Computed values

Crystal  System  Functional  Remark  Migration energy for exchange with a neighbouring Nb vacancy [eV]  ΔQ relative to Nb self-diffusion (ΔE<sub>m</sub> − E<sub>b</sub>, vacancy mechanism, E<sub>b</sub> > 0 for attraction) [eV]
substitutional Sb on the Nb site in amorphous NbN  arithmetic mean over sites  PBEsol on r²SCAN geometries  not checked against measurements; a learned potential made the glass; some hops end in hardly any well; sites were chosen for an easy hop of the host's atom  0.71  -1.45